First-principles data

With r2SCAN meta-GGA, we obtain for Zr3TiRh4 (space group P4/mmm) an energy width ΔE of the hyperbolic window of 0.00 eV and a mean ε2 over 800–2500 nm (interband only, no Drude term) of 40. With r2SCAN shifted to the HSE06 gap, we obtain for FrAgH2 (space group Fd-3m, cubic) an optical absorption edge at 10 μm⁻¹ (direct transitions only) of 3.89 eV, an absorption coefficient at 589 nm from direct transitions of 0.00 per μm and an ideal solar cell efficiency η (thickness L = 0.5 μm, direct absorption) of 1.5 %. Calculations on Sr2RuIrO6 (space group R-3, rhombohedral) with r2SCAN meta-GGA yield a saturation magnetisation μ_0M_s of 0.29 T. Calculations on CaAgPaS4 (space group Imma, orthorhombic) with r2SCAN+rVV10 yield a Bader partial charge averaged over Ag sites of 0.52 e, a Bader partial charge averaged over Ca sites of 1.50 e, a Bader partial charge averaged over Pa sites of 2.35 e and a Bader partial charge averaged over S sites of -1.09 e.